First-principles data

La2W2O9 [P-1, #2] / r2SCAN / mean phonon frequency (La): 123 cm-1 / mean phonon frequency (W): 201 cm-1 / mean phonon frequency (O): 444 cm-1